First-principles data

compound, space group, method, result
Ag3GeO4, P-43n, DFT (r2SCAN), average Bader volume of Ag 17.3 Å^3; average Bader volume of Ge 7.8 Å^3; average Bader volume of O 12.4 Å^3
Cu2Ag3Zn4, C2/m, DFT (r2SCAN), average Cu Bader charge -0.06 e; average Ag Bader charge -0.21 e; average Zn Bader charge 0.19 e
CaCu10Ag, Pmmm, DFT (r2SCAN), copper 3d occupation number per atom 9.8; band center ε_3d − EF of occupied Cu states -2.98 eV; silver 4d occupation number per atom 9.9; band center ε_4d − EF of occupied Ag states -4.55 eV
zinc-blende GaN, F-43m, r2SCAN shifted to the HSE06 gap, absorption threshold for vertical transitions at α = 10 μm⁻¹ 4.01 eV; absorption coefficient at 589 nm from direct transitions 0.00 per μm; theoretical maximum power conversion efficiency of a 0.5 μm thick solar cell from direct absorption 4.3 %
RaAg2SnSe4, I222, r2SCAN+rVV10 shifted to the HSE06 gap, calculated absorption onset energy minus bandgap 1.26 eV; absorption threshold for vertical transitions at α = 10 μm⁻¹ 2.82 eV; absorption coefficient at 589 nm from direct transitions 0.60 per μm; theoretical maximum power conversion efficiency of a 0.5 μm thick solar cell from direct absorption 9.1 %
PdVSe4, Cm, r2SCAN+rVV10, N(EF) 0.15 per eV per atom
CrNi6Au, P4/mmm, DFT (r2SCAN), "resistivity × MFP, worst axis 15.7 ×10⁻¹⁶ Ω m²; spin polarization of the current 0.0 %"
Ca3Pd2Al9, Immm, DFT (r2SCAN), second-order elastic constant C11 156 GPa; second-order elastic constant C12 46.6 GPa; second-order elastic constant C13 37.7 GPa; second-order elastic constant C22 129 GPa; second-order elastic constant C23 38.8 GPa; second-order elastic constant C33 130 GPa
Cs2TeAt6, Fm-3m, r2SCAN+rVV10, conduction-band effective mass 0.18 m_0
La6SbAs3P2, C2/m, hybrid DFT (HSE06), calculated Eg (with SOC) 0.00 eV
Rb2AgCaCl6, P4/mmm, r2SCAN+rVV10, nearest-neighbour bond length d(Ag–Cl) 2.49 angstrom; nearest-neighbour bond length d(Ca–Cl) 2.61 angstrom; nearest-neighbour bond length d(Rb–Cl) 3.58 angstrom
Ti2TaRu5B2, P4/mbm, DFT (r2SCAN), total DOS at the Fermi energy calculated with SOC 0.37 per eV per atom; E_coh with spin-orbit coupling 6.61 eV/atom
FeSi2O6, C2/c, r2SCAN+U+rVV10, largest spin magnetic moment in an atom-centered sphere 3.32 μB; stabilization energy of the best altermagnetic state over the best competing magnetic state -88 meV per magnetic atom
Hf4AuSi4, C2/m, DFT (r2SCAN), "resistivity × MFP, worst axis 25.0 ×10⁻¹⁶ Ω m²"
Sc3RhGaAl2Si2, Amm2, DFT (r2SCAN), N(EF) 0.30 per eV per atom
Cs2PbV2O7, R-3m, hybrid DFT (HSE06), calculated energy band gap 4.45 eV